Computed values

| Compound | Symmetry | Case | Functional | Mean atomic volume [Å^3/atom] |
|---|---|---|---|---|
| In2AsP | P3m1 | +2% biaxial strain in the (0001) plane | PET-OMat-S (machine-learned potential) | 28.9 |
| MoCsF₃ | Pm3̄m, No. 221 | - | CHGNet 0.3.0 (machine-learned potential) | 19.7 |